Simulation summary

Y3Sc2InN6 (P2/m), As at the N position (next to 2 Sc and 4 Y), 1 out of 12 | DD-RSH-CAM | theoretical largest spacing between adjacent energy levels near the Fermi level: 1.330 eV | theoretical HOMO-LUMO gap: 1.330 eV